DFT results

According to r2SCAN meta-GGA, substitutional Sn on the Zn site at a mixed-type threading dislocation with b = a + c in ZnO (space group P6₃mc) (Burgers vector 1/3⟨11-23⟩, line along [0001], glide plane (1-100), lowest core structure found, one defect per 10.4 Å of line) has a distance between tin and its closest atom in the bulk, charge +2 of 1.97 angstrom and a Löwdin partial charge of Sn in the bulk for the +2 charge state of 1.56 e.